Computed values

monoclinic Cu2HgSiS4 in Pc, #7 | CHGNet 0.3.0 (machine-learned potential) | lowest optical phonon frequency at Γ (imaginary shown as negative): 28.52 1/cm